Calculations on a regular Si-Si bond near the interface of SiO$_{2}$ on relaxed Si$_{0.75}$Ge$_{0.25}$(001) (0.7 Å into the Si0.75Ge0.25 from interface 2, at a site bonded to 1 O + 3 Si, Fermi level at the VBM of Si0.75Ge0.25) with HISS (remark: one site in one model; not checked against measurements) yield a formation energy for charge 0 with the neutral as-built site as zero of 0.00 eV. Calculations on a lithium dopant on an aluminum site in In$_{3}$AlAs$_{4}$ (P-43m) (an ordered alloy, with the pure elements as reservoirs) with HSE06 hybrid DFT (remark: not checked against measurements) yield a midgap formation energy of 1.66 eV, a most stable charge state with the Fermi level at midgap of -2 e and an energy of formation for net charge -2 with the electron chemical potential at the VBM of 2.70 eV.